Computed values

Within RPBE on r²SCAN geometries, niobium in place of an tungsten atom in amorphous WSi₂ (mean over sites) (remark: not checked against measurements; a learned potential made the glass; sites were chosen for an easy hop of the host's atom) is found to have an E_bind to an adjacent W vacancy (> 0 for attraction) of -0.08 eV, a ΔE‡ for the hop into a neighboring W vacancy of 1.60 eV and a vacancy-assisted diffusion activation energy measured from the W self-diffusion value (difference of migration barriers, less the binding to the vacancy) of -0.56 eV.
Within RPBE on r²SCAN geometries, titanium in place of an tungsten atom in amorphous Ta₄₀W₃₅Si₂₅ (mean over sites) (remark: not checked against measurements; a learned potential made the glass; only 1 site gave a value; sites were chosen for an easy hop of the host's atom) is found to have an E_bind to an adjacent W vacancy (> 0 for attraction) of -0.13 eV, a ΔE‡ for the hop into a neighboring W vacancy of 1.94 eV and a vacancy-assisted diffusion activation energy measured from the W self-diffusion value (difference of migration barriers, less the binding to the vacancy) of -0.52 eV.